First-principles data

tetragonal MoNb₃Te₂ in P4mm
functional: r2SCAN+rVV10
incompressibility: 72 GPa

orthorhombic B₁₀CaLi in Cmmm
functional: r²SCAN
incompressibility: 148 GPa

monoclinic Al₁₅C₄GaO₁₆ in Pm
functional: r²SCAN
incompressibility: 137 GPa

monoclinic CuO₃Ta in C2/m
functional: PBEsol
incompressibility: 53 GPa

BaAgO2 in Pnma
functional: r²SCAN
incompressibility: 76 GPa

tetragonal Al₃Fe₂ in I4/mmm
functional: r²SCAN
incompressibility: 123 GPa

CaMgMo6S8 in P1
functional: r²SCAN
incompressibility: 75 GPa

tetragonal C₂Hf₂NZr in P4/nmm
functional: PBEsol
incompressibility: 255 GPa

hexagonal FLaO₃Si in P6̄2c
functional: r²SCAN
incompressibility: 115 GPa

tetragonal Ba₁₁Ir₄O₂₄ in I4₁/a
functional: r²SCAN
incompressibility: 90 GPa

tetragonal Al₈Nb₃Ti in I4/mmm
functional: r²SCAN
incompressibility: 136 GPa

cubic In₃O₄ in Fd3̄m
functional: r²SCAN
incompressibility: 142 GPa

hexagonal As₂La₄RbTe₃ in P6₃/mmc
functional: r²SCAN
incompressibility: 45 GPa

Ni2IrPt2 in R-3m
functional: r²SCAN
incompressibility: 246 GPa

tetragonal NbPd₂ in I4/mmm
functional: r²SCAN
incompressibility: 209 GPa

monoclinic NbO₇PTi in P2₁
functional: r²SCAN
incompressibility: 115 GPa

orthorhombic Al₃As₄K₆Li₃Sb₂ in Ibam
functional: r2SCAN+rVV10
incompressibility: 28 GPa

triclinic Ge₇O₁₆Pb in P1
functional: r²SCAN
incompressibility: 17 GPa

KTe2 in I4/mcm
functional: r²SCAN
incompressibility: 20 GPa

Ta2Mn2Co3NiSb4 in C2
functional: r²SCAN
incompressibility: 144 GPa

tetragonal Pd₄Ru₅V₇ in P4mm
functional: r²SCAN
incompressibility: 206 GPa

trigonal AlF₄H₂NaSr in P321
functional: r2SCAN+rVV10
incompressibility: 40 GPa

K2MnPt9Si5 in C2
functional: r²SCAN
incompressibility: 116 GPa

cubic In₅Rh₃Te₂ in I4̄3m
functional: PBEsol
incompressibility: 106 GPa

tetragonal Ir₅Rh₃ in P4/mmm
functional: r²SCAN
incompressibility: 341 GPa

orthorhombic Al₈Mo₁₁N₂₄Re in Amm2
functional: r²SCAN
incompressibility: 286 GPa

LiMg3Ti7SiO16 in P1
functional: r2SCAN+U
incompressibility: 154 GPa

tetragonal AlNb₄Sb₂ in I4/mcm
functional: r²SCAN
incompressibility: 127 GPa

tetragonal MgNi₂O₃ in P4/mmm
functional: r2SCAN+U
incompressibility: 197 GPa

BaTh2W6Si6C3 in P4/mmm
functional: r²SCAN
incompressibility: 170 GPa

triclinic AlCuFO₄P in P1̄
functional: r²SCAN
incompressibility: 101 GPa

cubic Ni₆RuZn in Fm3̄m
functional: r²SCAN
incompressibility: 203 GPa